{"compound": "ScAl intermetallic", "space_group": "#221", "system": "Cd in solid solution, chemical potentials bounded by the elemental phases or spontaneous vacancy formation, competing compounds not considered", "method": "RPBE on r2SCAN geometries", "remark": "the same calculation in r2SCAN missed its lab check; this route is in doubt", "equilibrium Ea for Sc-vacancy-assisted diffusion from the ground-state site, Sc-rich [eV]": 3.91, "activation energy for Al-vacancy-mediated diffusion at equilibrium under Sc-rich conditions, referenced to the most stable site [eV]": 2.80, "activation energy for Sc-vacancy-mediated diffusion at equilibrium under Al-rich conditions, referenced to the most stable site [eV]": 1.36, "equilibrium Ea for Al-vacancy-assisted diffusion from the ground-state site, Al-rich [eV]": 3.72}